Task: estimate the r2SCAN + spin-orbit coupling result for Cu1 Gd1 O1 Se1 [P4/nmm].
Answer: MAE density -0.33 MJ/m³ and magnetocrystalline anisotropy (MCA) -0.14 meV per magnetic atom